the reaction Ti(CH3)(NH)Cl3* + H* → Ti(NH)Cl3* + CH4* on N/Ti-terminated TiN(100) | RPBE//rev-vdW-DF2 (remark: this method puts whole depositions too far uphill) | reaction energy (each species adsorbed separately): -1.57 eV
amorphous phase of Zr2Al2O7, reaction Al-O + H2O → Al-OH + H-O of one molecule with one Al-O bond, average of 3 typical bonds | r²SCAN+rVV10 (remark: this method missed its lab check on reaction energies; a learned potential made the glass; the search is unsure in glasses with a metal; many such bonds gave no path; at some sites the attacked bond doesn't fully break) | reaction energy (from the free gas and the empty glass, negative if favourable): 0.62 eV
the reaction cyclo[C(CH2CH3)CH2CH2CH2CH2CH]* → cyclo[C(CH2CH3)CH2CH2CH2CHCH]* + H* on Mo(110) | optB88-vdW//rev-vdW-DF2 (remark: not checked against measurements) | reaction energy (each species adsorbed separately): -0.46 eV
the reaction HF* → F* + H* on Ni-terminated δ-Ni2Si(100) (axes b < a < c) | rev-vdW-DF2 (remark: not checked against measurements) | reaction energy (each species adsorbed separately): -0.80 eV
surface reaction CHC_ads → C2_ads + H_ads on NiAl(110), Al/Ni termination | rev-vdW-DF2 (remark: not checked against measurements) | reaction energy (each species adsorbed separately): 0.31 eV
amorphous Al2O3 surface bearing 7.2 OH groups per nm², reaction butanal → butanal* (bound by its C and its O), slab cell with a surface area of 1.11 nm² | rev-vdW-DF2//r²SCAN+rVV10 (remark: not checked against measurements; one patch of a glass that a learned potential made; the product is barely a minimum; the slab has a lower form) | reaction energy (from the separated reactants to the adsorbed products): -0.50 eV
amorphous HfSiO4, reaction Hf-O + H2 → Hf-H + H-O of one molecule with one Hf-O bond, mean over 3 typical bonds | rev-vdW-DF2 on r²SCAN+rVV10 geometries (remark: the same calculation in r2SCAN+rVV10 missed its lab check on reaction energies; a learned potential made the glass; the search is unsure in glasses with a metal; at some sites the attacked bond doesn't fully break) | reaction energy (from the free gas and the empty glass, negative if favourable): 1.40 eV
elementary step *Cu(acac)2 → *Cu(acac) + *acac on the Cu(111) facet, acac: acetylacetonate | rev-vdW-DF2 (remark: this method puts whole depositions too far uphill) | reaction energy (each species adsorbed separately): -0.04 eV
dissociation of BHN(C(CH3)(NCH3))(CH3)* into Me-amd* and BH* on Ir(111), Me-amd: N,N'-dimethylacetamidinate | r²SCAN+rVV10//rev-vdW-DF2 (remark: not checked against measurements) | reaction energy (each species adsorbed separately): 0.02 eV
the reaction SiIOC(CH3)(CHC(CH3)(O))* → acac* + SiI* on Si-terminated PtSi(011) (axes b < a < c), acac: acetylacetonate | rev-vdW-DF2 (remark: not checked against measurements) | reaction energy (each species adsorbed separately): 0.61 eV
a-SiOₓ (x = 1.5, Si44O66 model), reaction Si-O + HF → Si-F + H-O of one molecule with one Si-O bond, one reaction site chosen for its low-lying saddle point, scissile bond 1.65 Å, target Si with a first shell of 3 O and 1 Si, leaving O shared by 2 Si at an angle of 136° | r²SCAN+rVV10 (remark: this method missed its lab check on reaction energies; the glass is a bond-switching model) | reaction energy (from the free gas and the empty glass, negative if favourable): -0.32 eV
elementary step H2(ads) + F(ads) → HF(ads) + H(ads) on W(110) | optB88-vdW//rev-vdW-DF2 (remark: not checked against measurements) | reaction energy (each species adsorbed separately): 0.65 eV
*SiHCH3 → *SiCH3 + *H on Mo3Si(110) (Si-terminated) | r²SCAN+rVV10//rev-vdW-DF2 (remark: not checked against measurements) | reaction energy (each species adsorbed separately): 0.23 eV
surface reaction AlHF2_ads → AlHF_ads + F_ads on CoAl(110), Al/Co termination | optB88-vdW//rev-vdW-DF2 (remark: this method puts whole depositions too far uphill) | reaction energy (each species adsorbed separately): 0.69 eV
α-cristobalite SiO2(101) with 4.9 single silanols per nm², reaction O-SiH2(NHtBu)* → O-SiH2(NH2)* + Me2C=CH2 (alkene elimination; following O-H* + SiH2(NHtBu)2 → O-SiH2(NHtBu)* + tBuNH2; the grafted Si is bonded to one O of the surface), 1.63 nm² cell | ωB97M-V//r²SCAN+rVV10 with a CCSD(T) cluster correction (remark: not checked against measurements) | reaction energy (to the separated products): 0.89 eV | reaction energy (to the adsorbed products, before desorption): 0.59 eV | desorption energy of the gaseous product: 0.30 eV
SiFI* dissociation to SiF* and I* on C54-phase TiSi2(131) with mixed Si/Ti termination (indexed with a < b < c) | optB88-vdW//rev-vdW-DF2 (remark: not checked against measurements) | reaction energy (each species adsorbed separately): -0.29 eV
amorphous Si2N2O surface model with NH2, OH and NH groups at respective areal densities of 1.7, 3.4 and 3.4 nm⁻², reaction N-H* + Ge2H6 → N-GeH2(GeH3)* + H2, slab cell with a surface area of 1.18 nm² | ωB97M-V//r²SCAN+rVV10 with a CCSD(T) cluster correction (remark: not checked against measurements; its edge-sharing tetrahedra may be unusually reactive; one patch of a glass that a learned potential made; the slab has a lower form) | reaction energy (from the separated reactants to the adsorbed products): -0.08 eV | reaction energy (from the separated reactants to the separated products): -0.08 eV
amorphous SiOCN containing 11 atomic percent hydrogen (modeled as Si40O40N18C10H14), reaction Si-N + H2O → Si-OH + H-N of one molecule with one Si-N bond, one representative bond, length 1.76 Å, reacting Si center with 2 O and 2 N neighbors, departing N with 3 Si at 119° and 124° relative to the bond | r²SCAN+rVV10 (remark: this method missed its lab check on reaction energies; the glass is a bond-switching model; includes a lasting rearrangement of the glass) | reaction energy (from the free gas and the empty glass, negative if favourable): 0.31 eV
monoclinic ZrO2(-111), hydroxylated (4.5 bridging OH per nm²), reaction [C2H5O]* + Hf(NMe2)4 → NMe2* + [C2H5O]Hf(NMe2)3 (Hf(NMe2)4 = tetrakis(dimethylamido)hafnium) at a full inhibitor layer of ethanol (bound by EtOH + OH* → C2H5O* + H2O; 4.5 per nm²), slab cell with a surface area of 1.33 nm² | optB88-vdW//r²SCAN+rVV10 (remark: not checked against measurements; other bonds change too) | reaction energy (from the separated reactants to the adsorbed products): -0.06 eV | reaction energy (from the separated reactants to the separated products): 0.50 eV
H-elimination step cyclo[CH2CH2CH2CH2CH2CH2]* → cyclo[CH2CH2CH2CH2CH2CH]* + H* on an Co(0001) slab | RPBE//rev-vdW-DF2 (remark: not checked against measurements) | reaction energy (each species adsorbed separately): 0.76 eV
AlH2Cl* → AlHCl* + H* on Ru(0001) | optB88-vdW//rev-vdW-DF2 (remark: this method puts whole depositions too far uphill) | reaction energy (each species adsorbed separately): -0.03 eV
surface dissociation AlH2(N(CH3)2)* → AlH2* + N(CH3)2* on RhAl(110) with Al/Rh termination | optB88-vdW//rev-vdW-DF2 (remark: this method puts whole depositions too far uphill) | reaction energy (each species adsorbed separately): 0.65 eV
amorphous phase of CaMgSi2O6, reaction Si-O + H2O → Si-OH + H-O of one molecule with one Si-O bond, at one typical 1.62 Å bond of the attacked SiO4 unit, leaving O shared by 1 Si and 2 Ca, its other bonds at 94° and 108° to this one | rev-vdW-DF2 on r²SCAN+rVV10 geometries (remark: the same calculation in r2SCAN+rVV10 missed its lab check on reaction energies; a learned potential made the glass; other bonds change too; the search is unsure in glasses with a metal) | reaction energy (from the free gas and the empty glass, negative if favourable): 0.27 eV
amorphous Ta2O5 with 4.7 OH per nm², reaction [C2H5O]* + MoCl5 → Cl* + [C2H5O]MoCl4 at a full inhibitor layer of ethanol (bound by EtOH + OH* → C2H5O* + H2O; 4.7 per nm²), 1.27 nm² cell | optB88-vdW//r²SCAN+rVV10 (remark: not checked against measurements; in the adsorbed product the ligand only bridges to the surface; one patch of a glass that a learned potential made; the slab has a lower form) | reaction energy (from the separated reactants to the adsorbed products): -1.36 eV
organosilicate glass (SiCOH) with two methyl groups to three Si (modelled as Si27C18O45H54), reaction Si-O + HBr → Si-Br + H-O of one molecule with one Si-O bond, at one 1.63 Å bond picked for a low transition state, with the attacked Si bonded to 3 O and 1 C, and the leaving O to 2 Si at an angle of 140° to the bond | r²SCAN on r²SCAN+rVV10 geometries (remark: the same calculation in r2SCAN+rVV10 missed its lab check on reaction energies; the glass is a bond-switching model) | reaction energy (from the free gas and the empty glass, negative if favourable): 0.10 eV
the reaction Mo(N(CH3)2)(NH2)* → Mo(N(CH3)2)* + NH2* on Mo/N-terminated β-Mo2N(001) | rev-vdW-DF2 (remark: this method puts whole depositions too far uphill) | reaction energy (each species adsorbed separately): 0.90 eV
Ge(100)-(2×1) passivated with one Cl per dimer atom (two per dimer), etch step (*Ge)2GeCl2 → the surface without it + GeCl2(g) (GeCl2 leaving; once the site has reacted with 1 HCl), A = 1.28 nm² per surface cell | HSE06-D3(BJ)//r²SCAN+rVV10 (remark: not checked against measurements; includes the strain of a crowded layer) | reaction energy (to the adsorbed products, before desorption): 1.34 eV
reaction Ni(tmeda)Cl2* + SiH3* → Ni(tmeda)Cl* + SiH3Cl* on Ni/Si-terminated NiSi(111), tmeda: tetramethylethylenediamine | rev-vdW-DF2 (remark: this method puts whole depositions too far uphill) | reaction energy (each species adsorbed separately): -0.80 eV
hydroxylated monoclinic HfO2(-111), with 2.3 terminal OH, 2.3 bridging OH and 2.3 H2O per nm², etch step HBr(g) → Br (on 1 Hf) + H (on 1 O) (HBr splitting its H-Br bond, starting over Hf and O), 1.31 nm² cell | HSE06-D3(BJ)//r²SCAN+rVV10 (remark: not checked against measurements) | reaction energy (from the separated reactants to the product): -1.73 eV | energy of the same dissociation (from the separated reactants to its lowest product found, which may be bonded otherwise than in the equation): -1.81 eV
Al–ligand bond cleavage on Al-terminated γ-TiAl(110) (Al(CH3CH(CH2)CH3)2Br* → Al(CH3CH(CH2)CH3)Br* + CH3CH(CH2)CH3*) | optB88-vdW//rev-vdW-DF2 (remark: this method puts whole depositions too far uphill) | reaction energy (each species adsorbed separately): -0.12 eV
surface reaction CH2OH_ads → HCHO_ads + H_ads on Al3Sc(111), Al/Sc termination | r²SCAN+rVV10//rev-vdW-DF2 (remark: not checked against measurements) | reaction energy (each species adsorbed separately): -1.21 eV
elementary step AlH(acac)* → AlH* + acac* over the Ni(111) slab, acac: acetylacetonate | RPBE//rev-vdW-DF2 (remark: this method puts whole depositions too far uphill) | reaction energy (each species adsorbed separately): 2.34 eV